Compound  Case  Functional  Remark  Quadrupole coupling C_Q of ¹⁷O [MHz]  Field-gradient asymmetry η
glassy InGaZnO₄  O atom (bonded to 1 In, 1 Ga and 2 Zn; to 1 In and 2 Zn without the defect; 3.66 Å from the defect) at interstitial H (charge -1; as a hydroxyl; nearest metals Zn at 2.6 Å, Zn at 2.7 Å, In at 2.7 Å, Ga at 3.1 Å and Ga at 3.3 Å)  DFT-r2SCAN  such values missed their lab check; a learned potential made the glass; metals trap two of the electrons, and in HSE06 such forms are almost never as stable as charge +1; includes a lasting rearrangement of the glass  -2.23  0.53